First-principles data

orthorhombic ordered Y2Hf0.5Zr0.5P3 [Cmmm] by optB86b-vdW (remark: doubtful: it includes the strain energy of another functional's geometry) → E_mix (ref. Y2ZrP3 and Y2HfP3, both I4/mmm) -0.102 meV atom⁻¹